Calculated properties

| Compound | Case | Method | Remark | d(Hf–N) at the TS (bond cleaved) [angstrom] | Lower bound on the imaginary mode frequency at the first-order saddle point [1/cm] |
|---|---|---|---|---|---|
| TiN(100) clean surface | reaction HfCp(NMe2)3 → Hf(C5H5)(NMe2)2* + NMe2* (dissociative adsorption), cell cross-section 1.16 nm² parallel to the surface | r²SCAN+rVV10 | crowded by its periodic images; its electronic state is in doubt | 3.48 | 160 |